compound, system, functional, remark, ΔBE(Hf 4f7/2) vs. gas-phase HfCl₄ (reference Hf bonded to 4 Cl) [eV]
OH-terminated m-HfO₂(001) (7.6 bridging OH nm⁻²), "Hf atom (in Cl2Hf; bonded to 2 Cl, and to 3 O of the surface) of the adsorbed product of the step O-H* + O-HfCl3* → (O)2HfCl2* + HCl (earlier: HfCl4 binds at O-H and loses Cl as HCl), surface concentration Γ = 0.95 nm⁻²", PBEsol ΔSCF on r2SCAN+rVV10 geometries, not checked against measurements; the product may have lower forms; less sure for a transition metal in a compound, -2.63